Simulation summary

r²SCAN+rVV10 run on interface between Cu (111) and rock salt-type MgO (110) (remark: this method failed a lab check: a work of adhesion's change between two substrates) finished: work of separation = 1.76 J/m², work of adhesion (at most twice the metal's surface energy) = 1.76 J/m², contact angle = 92.8 degrees; vs measured: Cu on MgO: work of adhesion 1.92 J/m² ((100) face, solid metal particles, ultrahigh vacuum, adsorption calorimetry)
r²SCAN+rVV10 with HSE06 band edges run on trigonal ZrS2 (0001) covered by orthorhombic AlInN2 (010) [wurtzite (10-10)] finished: valence offset (film less substrate) = 0.287 eV, conduction offset (film less substrate) = 1.13 eV
r²SCAN run on Er2Ni2Al (space group Immm, #71) (remark: 4f moments left out) finished: magnetic moment = 0.00 μB per atom
r²SCAN+rVV10 run on Au(111) on Mo2N(101) (anti-anatase structure) finished: work of separation = 2.54 J/m², work of adhesion (at most twice the metal's surface energy) = 2.45 J/m², contact angle = 0 degrees, spacing = 1.96 Å
r²SCAN+rVV10 with HSE06 band edges run on cubic MgPd (100) on a tetragonal Ba2OTe (001) substrate, fit 2 (remark: this method failed a lab check: a barrier's change between two metals on one substrate) finished: electron barrier = 0.280 eV, hole barrier = 2.14 eV
r²SCAN+rVV10 run on P21/c SrBiO3(011) on P63mc InN(10-10) finished: work of separation = 1.23 J/m², shortest distance across = 2.13 Å, interface dipole = -1.35 eV
r²SCAN+rVV10 with HSE06 band edges run on cubic Ge (100) covered by tetragonal MgF2 (110), fit 2 finished: valence offset (film less substrate) = -6.56 eV, conduction offset (film less substrate) = 2.41 eV
r²SCAN+rVV10 with HSE06 band edges run on cubic GaAs (110) covered by monoclinic NdSe2 (100) (remark: 4f levels left out) finished: valence offset (film less substrate) = -0.314 eV, conduction offset (film less substrate) = -1.18 eV
r²SCAN+rVV10 with HSE06 band edges run on Fm-3m Pt(110) on C2/m ZnV2O6(001) (remark: this method failed a lab check: a barrier's change between two metals on one substrate) finished: electron barrier = 1.03 eV, hole barrier = 2.56 eV
r²SCAN+rVV10 with HSE06 band edges run on bilayer with BiOCl on top of WS2 finished: electron barrier from the lower sheet into the upper = -0.858 eV
HSE06 + spin-orbit coupling run on In0.75Al0.25Sb/InP0.0625Sb0.9375 on In0.875Al0.125Sb(001) (remark: a layer has next to no gap) finished: electron barrier from the first layer into the second = -0.357 eV, hole barrier from the first layer into the second = -0.0578 eV, calculated first layer's gap = 0.459 eV, calculated second layer's gap = 0.0440 eV
r²SCAN run on HfCuSi2 (space group P4/nmm) finished: work of adhesion to sapphire(0001) by r2SCAN = 1.04 J/m²
r²SCAN+rVV10 with HSE06 band edges run on tetragonal Ga2AsP (112) [zincblende (110)] covered by cubic ScNiBi (110) finished: valence offset (film less substrate) = 0.802 eV, conduction offset (film less substrate) = -0.754 eV
r²SCAN+rVV10 with HSE06 band edges run on rhombohedral NaInSe2 (10-14) covered by cubic BaZrO3 (110) finished: valence offset (film less substrate) = -2.03 eV, conduction offset (film less substrate) = 0.867 eV
r²SCAN+rVV10 run on TaRuTe4 (2L) finished: normal stiffness = 43.7 GPa/nm, shear stiffness = 19.4 GPa/nm, gap between the layers' outermost nuclei = 2.78 Å
r²SCAN+rVV10 run on cubic Mo (100)/orthorhombic ZrO2 (100) interface (remark: this method failed a lab check: work of separation) finished: work of separation = 2.44 J/m²
r²SCAN+rVV10 run on Fm-3m Cu(111) on Fm-3m K2S(111) (remark: this method failed a lab check: work of separation) finished: work of separation = 0.401 J/m²
r²SCAN+rVV10 run on Nb(110) on HfO2(111) (baddeleyite structure) (remark: this method failed a lab check: a work of adhesion's change between two substrates) finished: work of separation = 2.09 J/m², work of adhesion (at most twice the metal's surface energy) = 2.09 J/m², contact angle = 99.1 degrees
r²SCAN+rVV10 run on InSe monolayer/Au (100) interface finished: unrelaxed work of separation = 0.580 J/m², spacing = 2.70 Å, work function of the contact = 5.15 eV, change of vacuum level on adding the sheet = -0.665 eV
HSE06 + spin-orbit coupling run on GaAs–AlAs heterointerface, (001) orientation, at the in-plane lattice constant of GaAs0.25P0.75 finished: electron barrier from the first layer into the second = -0.356 eV, hole barrier from the first layer into the second = 0.622 eV, calculated first layer's gap = 1.44 eV, calculated second layer's gap = 1.71 eV; vs measured: the interface of GaAs with AlAs: conduction band offset 0.29 eV (AlAs's edge is the higher, 300 K), valence band offset 0.44 eV (in size, photoemission)
r²SCAN+rVV10 with HSE06 band edges run on cubic Cu2O (110) covered by cubic Cu3NbS4 (110) finished: valence offset (film less substrate) = -1.10 eV, conduction offset (film less substrate) = -0.473 eV
HSE06 + spin-orbit coupling run on In0.3125Al0.3125Ga0.375As–In0.625Al0.375As0.5625P0.4375 heterointerface, (001) orientation, at the in-plane lattice constant of In0.625Al0.375As finished: electron barrier from the first layer into the second = 0.158 eV, hole barrier from the first layer into the second = 0.263 eV, calculated first layer's gap = 1.01 eV, calculated second layer's gap = 1.43 eV
r²SCAN+rVV10 with HSE06 band edges run on P-3m1 La2O3(0001) on Fddd RuAl2(001) finished: valence offset (film less substrate) = -3.58 eV, conduction offset (film less substrate) = 1.10 eV
r²SCAN+rVV10 run on 4H SiC (11-20)/orthorhombic Ge2ON2 (110) interface finished: work of separation = 3.21 J/m², shortest distance across = 1.80 Å, interface dipole = 0.830 eV
HSE06 + spin-orbit coupling run on AlAs0.875Sb0.125/In0.75Ga0.25As on InP(001) finished: electron barrier from the first layer into the second = -0.788 eV, hole barrier from the first layer into the second = -0.300 eV, calculated first layer's gap = 1.54 eV, calculated second layer's gap = 0.448 eV
r²SCAN+rVV10 with HSE06 band edges run on C2/c BiVO4(11-1) on Fd-3m Si(111), fit 2 finished: valence offset (film less substrate) = -2.27 eV, conduction offset (film less substrate) = -0.244 eV
r²SCAN+rVV10 with HSE06 band edges run on cubic BaSnO3 (110) covered by orthorhombic SrN6 (011) finished: valence offset (film less substrate) = 0.279 eV, conduction offset (film less substrate) = 2.61 eV
r²SCAN+rVV10 run on tetragonal TaO2 (100)/rhombohedral AlF3 (01-12) interface (remark: this method failed a lab check: work of separation) finished: work of separation = 1.49 J/m²
r²SCAN with HSE06 band edges run on Ba/CdS (000-1) (remark: this method failed a lab check: a barrier's change between two contacts on one III–V crystal; this method failed a lab check: a barrier's change between two nitrides or other such compounds on Si or Ge) finished: electron barrier = -0.244 eV, hole barrier = 2.41 eV
r²SCAN+rVV10 run on cubic SiGe (110)/hexagonal WS2 (0001) interface finished: work of separation = 0.270 J/m², shortest distance across = 3.27 Å, interface dipole = -0.00545 eV
r²SCAN+rVV10 run on cubic Li2Se (110)/cubic GaSb (110) interface finished: work of separation = 0.846 J/m², shortest distance across = 2.62 Å, interface dipole = -1.04 eV
G0W0 with the Bethe-Salpeter equation (from r²SCAN) run on Ca2Pt3O8 (space group R-3m, #166) finished: energy of the lowest direct exciton by G0W0 and the Bethe-Salpeter equation = 2.30 eV, calculated binding energy of the exciton that the optical gap counts = 0.90 eV